First-principles data

* hydrogen-terminated Si(001)-2×1 surface with SB steps in the rebonded configuration, reaction BH3(g) + H* → BH2* + H2(g) (exchange with a surface group; the two bonds swap partners) at a surface Si atom that is rebonded to a step, surface supercell of 4.73 nm²: r²SCAN+rVV10 (remark: not checked against measurements; other bonds change too) reaction energy (from the separated reactants to the separated products) -0.75 eV, reaction energy (from the separated reactants to the adsorbed products, before desorption) -0.79 eV, desorption energy of the gaseous product 0.04 eV
* bond scission in a free GaH2(OH2) molecule to form GaH2 and H2O: ωB97M-V//ωB97X-D3(BJ) (remark: not checked against measurements) bond dissociation energy at 0 K 0.37 eV
* non-crystalline In2O3, In atom (with a share of the trapped electrons; neighbours O at 2.12, 2.12, 2.14 and 2.20 Å; nearest metal In at 3.04 Å; 2.75 Å from the defect) at interstitial H (charge -1; as a hydroxyl; nearest metals In at 2.6 Å, In at 2.7 Å, In at 2.8 Å, In at 2.9 Å and In at 2.9 Å): LAK ΔSCF on r²SCAN geometries (remark: not checked against measurements; a learned potential made the glass; it may ionize in a larger cell; metals trap two of the electrons, and in HSE06 such forms are almost never as stable as charge +1; includes a lasting rearrangement of the glass; without the cell's charged background, about 0.2 eV higher per unit of positive charge) core-level In 3d binding-energy shift (relative to its element's mean in the defect-free film) -0.46 eV
* gaseous Os(PF3)4: r²SCAN-D4//PBE0-D3(BJ) energy of the triplet relative to the singlet 26.0 kJ/mol
* molecular O2 trapped interstitially in an amorphous In/Ga/Zn oxide, In:Ga:Zn = 2:1:3, cavity-adjacent site, triplet η¹-O2 on In when q = 0, r(In–O) = 2.63 Å, terminal O not metal-coordinated, E_C − E_F = 0, relative to O2(g): DD-PBE0 (remark: a learned potential made the glass; not checked against measurements, and a related check on crystals missed; without dispersion; one site in one model) formation energy (charge 0) 1.87 eV, formation energy (charge -1) 0.83 eV, formation energy (charge -2) -0.19 eV
* HF-mediated Si–O bond breaking with H3O⁺ participation in the oxidized-SiGe model compound Si(OH)3-OGe(OH)3 in water, explicit solvation by 3 extra waters, 1 molar etchant in preassociated form, associative channel: PBE0-D3(BJ)/SMD//B3LYP-D4 (remark: this method missed its lab check; in ωB97M-V/SMD it lies below a neighboring minimum, so is no barrier from that side) Gibbs energy of the second transition state relative to the separated reactants (H transfer, 25 °C) 25.4 kJ/mol
* rearranged configuration of F-bearing a-Al2O3 after F-for-O substitution (2.7 O nm⁻², 2 F per O), reaction O(surface) + F2(g) → 2 F(surface) + 1/2 O2(g), cell area 1.11 nm²: rev-vdW-DF2//r²SCAN+rVV10 (remark: not checked against measurements; one patch of a glass that a learned potential made) mean reaction energy (from zero up to this coverage) -4.46 eV
* amorphous In-Ga-O with In:Ga = 1:1, Ga atom (with a share of the trapped electrons; neighbours O at 1.87, 1.88 and 2.03 Å; nearest metal In at 2.68 Å; 3.89 Å from the defect) at interstitial H (charge -1; as a hydroxyl; nearest metals Ga at 2.4 Å, Ga at 2.5 Å, Ga at 2.5 Å, Ga at 2.8 Å and In at 2.9 Å): HSE06 on r²SCAN geometries (remark: such values missed their lab check; a learned potential made the glass; it may ionize in a larger cell; metals trap two of the electrons, and in HSE06 such forms are almost never as stable as charge +1; includes a lasting rearrangement of the glass; the sign means little, as η is near 1) quadrupole coupling C_Q of ⁷¹Ga -25.1 MHz, field-gradient asymmetry η 0.90
* pseudomorphic Nb/θ-TaN(0001) with a clean, Ta-terminated substrate, 1 monolayer: r²SCAN+rVV10 (remark: the slab's magnetism may be an artefact) work function 4.88 eV, shortest distance from the first layer to substrate Ta 2.80 Å, Bader charge per atom of the first layer 0.00 e, magnitude of the top layer's Hirshfeld spin moment per atom 0.00 μB, top layer's d-band centre relative to the Fermi level 0.91 eV
* amorphous InGaZnO4, O atom (bonded to 1 In, 1 Ga and 2 Zn; to 1 In, 1 Ga and 1 Zn without the defect; 3.89 Å from the defect) at interstitial H (charge +1; as a hydroxyl; nearest metals Zn at 2.3 Å, In at 2.5 Å, In at 2.6 Å, Ga at 2.8 Å and Zn at 3.0 Å): LAK on r²SCAN geometries (remark: such values missed their lab check; a learned potential made the glass) quadrupole coupling C_Q of ¹⁷O -2.59 MHz
* tantalum(III) nitride (TaN) (space group P-6m2), Ti dissolved, rich limits from the elemental reference phases or the onset of spontaneous vacancy formation, neglecting secondary compound phases: optB86b-vdW on r²SCAN geometries (remark: not checked against measurements; this route is in doubt) equilibrium activation energy of diffusion as an interstitial, from its most stable site (Ta-rich) 13.50 eV, equilibrium activation energy of diffusion as an interstitial, from its most stable site (N-rich) 16.16 eV
* gas-phase ion-pair dissociation e⁻ + FeCl2(CO)3 → FeCl(CO)3⁺ + Cl⁻ + e⁻: B2GP-PLYP-D3(BJ)//ωB97X-D3(BJ) (remark: not checked against measurements; a ground state's spin is unsure) thermochemical threshold energy at 0 K 6.91 eV
* OH/H2O-terminated GaN(0001) (3:1, one adsorbate on each top Ga atom), C atom (in C3H9Si; bonded to 3 H and Si; one of 3 alike) of the adsorbed product of the step O-H* + SiMe3(NMe2) → O-SiMe3* + HNMe2, surface coverage 0.95 nm⁻²: r²SCAN ΔSCF on r²SCAN+rVV10 geometries (remark: its lab check passed, but had no case like this; the slab has an unscreened polarization field; the surface is metastable, as it has a lower form; the slab's own field lowers the top's lines by roughly 0.2 eV against the substrate's; the product may have lower forms) core-level C 1s binding energy (from the vacuum level of the adsorbate-free surface, calibrated to one measured line) 288.77 eV
* the aqueous oxidation of the Ge-Si bond of GeH2(SiH3)-SiH3 (a cluster model of SiGe) by HOCl, 3 further explicit waters, etchant at 1 mol/L, one-step oxidation: ωB97M-V/SMD//B3LYP-D4 (remark: this method missed its lab check; the change with temperature is unreliable; ωB97M-V's barriers for Ge and SiGe are far above those from measured etch rates) Gibbs energy barrier at 80 °C (largest rise from the reactants or any minimum reached first) 113.0 kJ/mol, log10 of the Eyring rate per bond in s⁻¹ (80 °C, 1 mol/L of etchant) -3.8
* BuNH2 adsorbed on bare Ru(0001), molecular adsorbate, areal density 0.99 nm⁻²: rev-vdW-DF2 shortest bond from adsorbate N to surface Ru 2.21 Å
* initially bare bixbyite Y2O3(111) surface at an adsorbed HF coverage of 0.5 nm⁻², cell area 1.94 nm²: r²SCAN+rVV10 mean Bader charge (added F bonded to 3 Y) -0.86 e, mean F-Y bond length (added F bonded to 3 Y) 2.499 Å
* amorphous phase of In-Ga-Zn-O with 3:1:2 cation stoichiometry, In atom (bonded to 5 O; to 6 O without the defect; 2.42 Å from the defect) at an O vacancy (charge +2; the missing O was bonded to 3 In and 1 Zn; nearest metals Zn at 1.9 Å, In at 2.3 Å, In at 2.4 Å, In at 2.6 Å and In at 3.4 Å): r²SCAN (remark: such values missed their lab check, which had only other elements; a learned potential made the glass; includes a lasting rearrangement of the glass; the sign means little, as η is near 1) quadrupole coupling C_Q of ¹¹⁵In 198 MHz, field-gradient asymmetry η 0.93
* amorphous In-Ga-Zn oxide (In:Ga:Zn = 2:1:2), Zn atom (neighbours O at 1.92, 1.94, 2.01 and 2.04 Å; H at 1.75 Å; nearest metal Ga at 2.91 Å; 1.75 Å from the defect) at interstitial H (charge 0; as H on metal; nearest metals Zn at 1.7 Å, Zn at 1.8 Å, In at 2.9 Å, In at 3.3 Å and In at 3.5 Å): HSE06 on r²SCAN geometries (remark: a learned potential made the glass; the structure isn't a minimum in HSE06; this form is never the stable one in HSE06) net s spin on the atom (in its PAW sphere) -0.013 electrons, net p spin on the atom (in its PAW sphere) 0.001 electrons, net d spin on the atom (in its PAW sphere) 0.082 electrons
* the gas-phase dissociative ionization e⁻ + SnCl2I2 → SnClI2 + Cl⁺ + 2 e⁻: CCSD(T)//ωB97X-D3(BJ) (remark: not checked against measurements) thermochemical threshold energy at 0 K 16.36 eV
* aqueous cleavage of the Zn-O bond of Zn(OH)(H2O)2-OIn(OH)2(H2O) (a cluster model of an oxide of In, Ga, Zn or Sn, such as IGZO or ITO) by acid hydrolysis with H3O⁺, microsolvated by 3 additional H2O, c(etchant) = 1 mol/L, bond hydrolysis: r²SCAN-D4/SMD//B3LYP-D4 (remark: this method missed its lab check; the change with temperature is unreliable; the metal has fewer neighbors than in many solids, so may react far more easily than its film; the metal may hold too few waters; ωB97M-V's barriers on metals are below measured ones; forms with a further bridge, which can be much lower, were left out) log10 of the Eyring rate per bond in s⁻¹ (80 °C, 1 mol/L of etchant) 8.5, log10 of the Eyring rate per bond in s⁻¹ (160 °C, 1 mol/L of etchant) 9.1
* amorphous SiO2 with 4.1 OH per nm², band of the rock of CH3 bonded to N (mixed with the antisymmetric deformation of CH3 bonded to N; the highest in wavenumber of 3 such; 2 modes per cell) at the reacting site before the step O-H* + O-Hf(C5H5)(NMe2)2* → (O)2Hf(C5H5)(NMe2)* + HNMe2 (earlier: HfCp(NMe2)3 binds at O-H and loses NMe2 as HNMe2), 1.5 nm² cell: r²SCAN+rVV10 (remark: not checked against measurements; one small patch, and a learned potential made the glass) infrared intensity (per cell, field normal to the surface) 3.9 km/mol
* gas-phase reaction BiH2(OtBu) → BiH2(OH) + Me2C=CH2: CCSD(T)//PBE0-D3(BJ) (remark: not checked against measurements) activation enthalpy at 298 K (one step) 237.8 kJ/mol
* amorphous In-Zn-O with In:Zn = 1:3, Zn atom (bonded to 5 O at 1.92 to 2.17 Å), quenched sample no. 3, free of defects: LAK on r²SCAN geometries (remark: such values missed their lab check; a learned potential made the glass) quadrupole coupling C_Q of ⁶⁷Zn -11.0 MHz
* decomposition of surface-bound SiCl to Cl* and Si* on Si-terminated CoSi2 (111): RPBE//rev-vdW-DF2 (remark: not checked against measurements) reaction energy (each species adsorbed separately) 0.49 eV
* [Pd(C3H4N2)(H2O)3]²⁺(aq) ⇌ [Pd(C3H4N2)(OH)(H2O)2]⁺(aq) + H⁺(aq), ligand, in any protonation state: imidazole: PBE0-D3(BJ)/SMD//B3LYP-D4 with no outer waters and a literature proton hydration energy (remark: the same calculation in ωB97M-V/SMD missed its lab check; the method's mean absolute error on like measurements is 4.1 log units) pKa at 25 °C 1.0
* diamond-cubic germanium, Cd_Ge, charge -2, defect conc. 1E20 cm-3, w/o free-carrier scattering: PBEsol (partly with r²SCAN force constants) + T-matrix and Boltzmann transport (remark: the same calculation in r2SCAN missed its lab check on dopants that give free carriers; the host's gap nearly or wholly closes in this functional; sensitive to a small gap between the defect's levels) lattice thermal conductivity at 300 K (with only the defect's mass change) 45.7 W/(m K), lattice thermal conductivity at 300 K (with only the defect's force-constant change) 32.4 W/(m K)
* Fe-substituted Pbca Hf0.5Zr0.5O2 (antipolar orthorhombic), Fe/(all cations) = 18.8%, compensating O vacancy site fraction = 4.69%, cell and ions relaxed to zero stress, single Hf13Zr13Fe6O61 SQS cell: HSE06 on r²SCAN+rVV10 geometries (remark: not checked against measurements) theoretical band gap (counting any defect levels) 3.37 eV
* Hf0.5Zr0.5O2 with the monoclinic P21/c structure, La acceptors on 6.25% of the cation sublattice, O-site vacancies (1.56%) providing charge compensation, in-plane lattice fixed to the polar phase's (001) plane at 0% biaxial strain, most stable orientation of this phase, one Hf15Zr15La2O63 special quasirandom structure: DFT-LDA (remark: not checked against measurements) mean static permittivity (at fixed strain) 19.0, static permittivity normal to the film (at fixed strain, with its long axis along the film's normal and its twofold axis in the film's plane) 16.1, mean optical permittivity 5.15, lowest principal static permittivity (at fixed strain) 15.8, middle principal static permittivity (at fixed strain) 20.1, highest principal static permittivity (at fixed strain) 21.1
* the reaction CFO* → CO* + F* on Ir(211): optB88-vdW//rev-vdW-DF2 (remark: not checked against measurements) reaction energy (each species adsorbed separately) -1.06 eV
* amorphous In-Ga-Zn oxide (In:Ga:Zn = 2:1:1), O atom (neighbours Ga at 1.85 Å (which has 4 O), Zn at 1.90 Å (4 O), In at 2.22 Å (4 O), In at 2.32 Å (6 O); 3.49 Å from the defect) at an O vacancy holding one H (charge +1; as H on metal; the missing O was bonded to 1 In and 2 Ga; nearest metals In at 1.9 Å, Ga at 2.4 Å, Ga at 2.7 Å, Zn at 3.2 Å and Zn at 3.3 Å): r²SCAN ΔSCF (remark: not checked against measurements; a learned potential made the glass; without the cell's charged background, about 0.2 eV higher per unit of positive charge) core-level O 1s binding-energy shift (relative to its element's mean in the defect-free film) 0.01 eV
* [TiO(H2O)5]²⁺(aq) ⇌ [Ti(OH)3(H2O)3]⁺(aq) + H⁺(aq): r²SCAN-D4/SMD//B3LYP-D4 with 12 explicit outer waters (remark: the same calculation in ωB97M-V/SMD missed its lab check; the method's mean absolute error on like measurements is 2.6 log units) pKa at 25 °C -3.0
* gas-phase reaction AsBr3 + H2O → AsBr2(OH) + HBr: transition-state theory on CCSD(T)//PBE0-D3(BJ) (remark: not checked against measurements; the barrier from the reactants' complex may be much higher) log10 of the rate per molecule in s⁻¹ under 100 Pa of the co-reactant (200 °C) -5.0, log10 of the rate per molecule in s⁻¹ under 100 Pa of the co-reactant (300 °C) -3.6, log10 of the rate per molecule in s⁻¹ under 100 Pa of the co-reactant (400 °C) -2.6